* 180° wall between polar domains on the (31$\bar{4}$0) plane of wurtzite CdS, IDB* inversion domain boundary, kinks every 3½ unit cells, wall step by motion of these kinks, biaxial strain of -3% normal to the c axis: r2SCAN+rVV10 (remark: not checked against measurements; small changes of the gap are unreliable) calculated band gap (of a single domain, on the supercell's k-mesh) 1.5 eV, calculated band gap (with the walls, on the supercell's k-mesh) 1.6 eV, valence band edge relative to a single domain's 0.02 eV, conduction band edge relative to a single domain's 0.06 eV
* Dy-doped zinc-blende GaN (33.3% of cations replaced), unstressed, disorder represented by a single Ga$_{32}$Dy$_{16}$N$_{48}$ quasirandom cell: HSE06 on r2SCAN+rVV10 geometries (remark: this method missed its lab check; 4f levels left out) calculated band gap (counting any defect levels) 3.0 eV
* wurtzite AlN with Mg on 8.33% of the cation sites and O on 8.33% of the anion sites, unstressed, disorder represented by a single Al$_{44}$Mg$_{4}$N$_{44}$O$_{4}$ quasirandom cell: HSE06 on r2SCAN+rVV10 geometries (remark: this method missed its lab check) calculated band gap (counting any defect levels) 5.1 eV
* lutetium and tantalum co-doped ZrO$_{2}$, monoclinic P21/c polymorph, 6.25% and 6.25% of cation sites respectively, unstressed, disorder represented by a single Zr$_{28}$Lu$_{2}$Ta$_{2}$O$_{64}$ quasirandom cell: r2SCAN+rVV10 (remark: not checked against measurements) calculated band gap (counting any defect levels) 4.0 eV
* ZrO$_{2}$ (polar orthorhombic, No. 29) doped with Al on 3.12% of cation sites and F on 1.56% of anion sites, σ = 0, Zr$_{31}$AlO$_{63}$F SQS (one configuration), homogeneous P reversal through Pbcm, O anions traversing the metal planes: HSE06 on r2SCAN+rVV10 geometries calculated band gap (at the transition state) 5.5 eV
* Lu-doped zinc-blende GaN (16.7% of cations replaced), unstressed, disorder represented by a single Ga$_{40}$Lu$_{8}$N$_{48}$ quasirandom cell: LDA (remark: the same calculation in HSE06 missed its lab check) calculated band gap (counting any defect levels) 2.1 eV
* polar orthorhombic (Pca21) ZrO2 with Sn on 18.8% of the cation sites, stress-free, one quasi-random Zr26Sn6O64 cell: PBEsol (remark: not checked against measurements) calculated band gap (counting any defect levels) 3.4 eV
* h-BN-like GaN with 4.17% Gd substitution on the cation sublattice, layers constrained to be planar, unstressed, disorder represented by a single Ga$_{46}$Gd$_{2}$N$_{48}$ quasirandom cell: HSE06 on r2SCAN+rVV10 geometries (remark: this method missed its lab check; 4f levels left out) calculated band gap (counting any defect levels) 2.6 eV
* charge-compensated Sc-doped HfO$_{2}$, space group Pbcn (No. 60), 6.25% cation-site doping, 1.56% of O sites vacant, epitaxially strained to the (001) plane of the polar phase at -3% biaxial strain, in its own lowest-energy orientation, single Hf$_{30}$Sc$_{2}$O$_{63}$ SQS: HSE06 on r2SCAN+rVV10 geometries (remark: not checked against measurements) calculated band gap (counting any defect levels) 5.3 eV
* Te-doped monoclinic HfO$_{2}$ (P21/c) with 12.5% of cation sites substituted, unstressed, disorder represented by a single Hf$_{28}$Te$_{4}$O$_{64}$ quasirandom cell: HSE06 on r2SCAN+rVV10 geometries (remark: not checked against measurements) calculated band gap (counting any defect levels) 4.3 eV
* monolayer MoSe2 on a polar monolayer of CuBiP2Se6, 2×2 on 1×1 cells, the polar layer strained to fit, the polar layer's dipole away from MoSe2, which lies on its side without the Cu: optB86b-vdW (remark: not checked against measurements) calculated band gap 0.7 eV
* orthorhombic antipolar ZrO$_{2}$ (space group No. 61, Pbca) containing gadolinium on 6.25% of its cation sites and charge-balancing oxygen vacancies on 1.56% of its O sites, epitaxially strained to the (001) plane of the polar phase at -1% biaxial strain, in its own lowest-energy orientation, single Zr$_{30}$Gd$_{2}$O$_{63}$ SQS: r2SCAN+rVV10 (remark: not checked against measurements; 4f levels left out) calculated band gap (counting any defect levels) 3.8 eV
* vacancy-compensated Be-doped zinc-blende AlN (12.5% of cation sites substituted, 4.17% of N sites vacant), unstressed, disorder represented by a single Al$_{42}$Be$_{6}$N$_{46}$ quasirandom cell: r²SCAN (remark: the same calculation in HSE06 missed its lab check) calculated band gap (counting any defect levels) 2.3 eV
* wurtzite GaN with Gd on 16.7% of the cation sites, (0001) film at -3% biaxial strain, one quasi-random Ga40Gd8N48 cell, lowest unconstrained path found for polarization reversal in 48 formula units: HSE06 on r2SCAN+rVV10 geometries (remark: 4f levels left out) calculated band gap (at the transition state) 2.9 eV
* h-BN-like Al$_{0.75}$Sc$_{0.25}$N with 33.3% Ga substitution on the cation sublattice, layers constrained to be planar, unstressed, disorder represented by a single Al$_{20}$Ga$_{16}$Sc$_{12}$N$_{48}$ quasirandom cell: r2SCAN+rVV10 (remark: the same calculation in HSE06 missed its lab check) calculated band gap (counting any defect levels) 2.4 eV
* tetragonal P42/nmc HfO$_{2}$ co-doped with Y on 6.25% of cation sites and F on 3.12% of anion sites, unstressed, disorder represented by a single Hf$_{30}$Y$_{2}$O$_{62}$F$_{2}$ quasirandom cell: r²SCAN (remark: not checked against measurements; the tetragonal cell is distorted, and is tetragonal only on average) calculated band gap (counting any defect levels) 5.0 eV
* Pca2₁ Hf$_{0.5}$Zr$_{0.5}$O$_{2}$ with 6.25% Ga on cation sites, compensated by vacancies on 1.56% of O sites, epitaxially strained to the (001) plane of the polar phase at 0% biaxial strain, in its own lowest-energy orientation, single Hf$_{15}$Zr$_{15}$Ga$_{2}$O$_{63}$ SQS: r²SCAN (remark: not checked against measurements) calculated band gap (counting any defect levels) 4.0 eV
* rutile-phase TiO$_{2}$ in which, per 12 formula units, Ta occupies 4 of the Ti sites and 1 Ti site is left empty, lowest-energy configuration found, zero stress, space group Pm: DD-PBE0 on r2SCAN+rVV10 geometries (remark: not checked against measurements; the rutile cell can't hold a distortion that may lower it) calculated band gap 3.3 eV
* zinc blende AlN with Cr on 4.17% of the cation sites, stress-free, one quasi-random Al46Cr2N48 cell: r²SCAN (remark: the same calculation in HSE06 missed its lab check) calculated band gap (counting any defect levels) 0.6 eV
* Hf$_{0.5}$Zr$_{0.5}$O$_{2}$:La,F (antipolar Pbca, La = 6.25% of cations, F = 3.12% of anions), unstressed, disorder represented by a single Hf$_{15}$Zr$_{15}$La$_{2}$O$_{62}$F$_{2}$ quasirandom cell: LDA (remark: not checked against measurements) calculated band gap (counting any defect levels) 3.8 eV
* stack of MoS2, MoS2 and WS2 (bottom to top) in AbA BaB CbC stacking, sites labeled bottom to top, uppercase for anions and lowercase for cations, strained to the same lattice parameter: HSE06 on r2SCAN+rVV10 geometries (remark: not checked against measurements) calculated band gap 1.6 eV
* sphalerite-type AlN with Li and V occupying 16.7% and 16.7% of the cation sublattice, respectively, unstressed, disorder represented by a single Al$_{32}$Li$_{8}$V$_{8}$N$_{48}$ quasirandom cell: LDA (remark: the same calculation in HSE06 missed its lab check; an electronic state is unsure) calculated band gap (counting any defect levels) 0.2 eV
* monoclinic (P21/c) ZrO2 with Ba on 6.25% of the cation sites and compensating vacancies on 3.12% of the O sites, clamped to the polar phase's (111) plane at -2% biaxial strain, in its own lowest orientation, one quasi-random Zr30Ba2O62 cell: PBEsol (remark: not checked against measurements) calculated band gap (counting any defect levels) 3.6 eV
* Zn and Hf co-doped wurtzite GaN (8.33% and 8.33% of cation sites, respectively), unstressed, disorder represented by a single Ga$_{40}$Zn$_{4}$Hf$_{4}$N$_{48}$ quasirandom cell: HSE06 on r2SCAN+rVV10 geometries (remark: this method missed its lab check) calculated band gap (counting any defect levels) 2.9 eV
* monoclinic (P21/c) ZrO$_{2}$ with Y on 6.25% and Ti on 3.12% of cation sites and compensating vacancies on 1.56% of O sites, unstressed, disorder represented by a single Zr$_{29}$Y$_{2}$TiO$_{63}$ quasirandom cell: PBEsol (remark: not checked against measurements) calculated band gap (counting any defect levels) 2.8 eV
* wurtzite ZnO alloyed with Mg at 33.3% of the cation sites, film orientation (0001), biaxial strain +2%, one Zn$_{32}$Mg$_{16}$O$_{48}$ SQS, switching path: uniform, via layered hexagonal: HSE06 on r2SCAN+rVV10 geometries calculated band gap (at the transition state) 3.6 eV
* polar orthorhombic Hf$_{0.5}$Zr$_{0.5}$O$_{2}$ with Ce substituting for 6.25% of the cations, (111) film, -2% biaxial strain, Hf$_{15}$Zr$_{15}$Ce$_{2}$O$_{64}$ SQS cell, homogeneous polarization switching with polar and spacer layers interchanged: HSE06 on r2SCAN+rVV10 geometries calculated band gap (at the transition state) 4.2 eV
* orthorhombic antipolar HfO$_{2}$ (space group No. 61, Pbca) containing gallium on 18.8% of its cation sites and charge-balancing oxygen vacancies on 4.69% of its O sites, unstressed, disorder represented by a single Hf$_{26}$Ga$_{6}$O$_{61}$ quasirandom cell: LDA (remark: not checked against measurements) calculated band gap (counting any defect levels) 3.6 eV
* 3R-stacked bilayer WSe$_{2}$ (AbA BcB), out-of-plane pressure of 1 GPa, stacking labeled bottom to top, anions in uppercase: HSE06 on r2SCAN+rVV10 geometries (remark: not checked against measurements) calculated band gap 1.8 eV
* Pca2₁ Hf$_{0.5}$Zr$_{0.5}$O$_{2}$ with 3.12% Be on cation sites, compensated by vacancies on 1.56% of O sites, (001) film, in-plane biaxial strain +2%, a single quasi-random Zr$_{16}$Hf$_{15}$BeO$_{63}$ configuration: HSE06 on r2SCAN+rVV10 geometries (remark: not checked against measurements) calculated band gap (counting any defect levels) 5.3 eV
* antipolar orthorhombic (Pbca) ZrO$_{2}$ co-doped with 6.25 cat.% Gd and 6.25 cat.% Nb, unstressed, disorder represented by a single Zr$_{28}$Gd$_{2}$Nb$_{2}$O$_{64}$ quasirandom cell: r2SCAN+rVV10 (remark: not checked against measurements; 4f levels left out) calculated band gap (counting any defect levels) 3.6 eV
* Gd-doped zinc-blende GaN (8.33% of cations replaced), unstressed, disorder represented by a single Ga$_{44}$Gd$_{4}$N$_{48}$ quasirandom cell: PBEsol (remark: the same calculation in HSE06 missed its lab check; 4f levels left out) calculated band gap (counting any defect levels) 1.8 eV